Calculated properties

monoclinic As2Se3 (space group P21/c), interstitial Mn by HSE06 (remark: a lower state may be missing; a charge may not be stable; a further charge may be stable; this method missed its lab check) -> lowest stable charge state -3 e